Calculated properties

According to LAK, a nanosheet of As6SSe4Te4 (lattice parameters set to Sb6SSe4Te4 values) (remark: doubtful: a control may not isolate what it is meant to, or may not be quite as described) has an electron affinity χ of 4.36 eV.
According to PBE0@PBE, a nanosheet of SrPbPBr (lattice parameters set to SrPbPI values) (remark: doubtful) has an electron affinity χ of 4.31 eV.
According to SCAN, a nanosheet of BiGaSe2Te (lattice parameters set to BiSbSe2Te values) (remark: doubtful) has an electron affinity χ of 5.64 eV.
According to PBEsol, a nanosheet of HfSSe has an electron affinity χ of 5.03 eV.
According to HSE06@PBE, a sheet of CaZnCl4 (+1.5% biaxial strain in its plane) has an electron affinity χ of 3.53 eV.
At the PBE level, a sheet of BiSbSe3 shows an electron affinity χ of 5.05 eV.
At the HSE06@PBE level, a sheet of CdInAlO4 (remark: doubtful) shows an electron affinity χ of 4.44 eV.
At the PBE+rVV10L level, a sheet of In6TeSSe4 (+3.2% uniaxial strain in its plane, at right angles to a shortest lattice vector) (remark: doubtful) shows an electron affinity χ of 4.51 eV.
At the HSE06 level, a nanosheet of In6Se5S shows an electron affinity χ of 4.19 eV.
According to RPBE, a nanosheet of ordered SnS0.5Se0.5 (remark: doubtful) has an electron affinity χ of 3.03 eV.
At the HSE06@PBE level, a nanosheet of BiSbTe3 shows an electron affinity χ of 4.07 eV.
At the optB88-vdW level, a nanosheet of Bi5SbSe9 shows an electron affinity χ of 5.16 eV.
At the HSE06@PBE level, a nanosheet of Ga6TeS2Se3 (remark: doubtful) shows an electron affinity χ of 3.48 eV.
According to SCAN, a nanosheet of ordered MoS1.5Se0.5 (uniaxial strain of +1.5% parallel to the shortest primitive vector) (remark: doubtful) has an electron affinity χ of 4.24 eV.
According to r²SCAN, a sheet of BN (+0.75% biaxial strain in its plane) has an electron affinity χ of 0.82 eV.
According to HSE06, a nanosheet of PtSe2 has an electron affinity χ of 4.20 eV.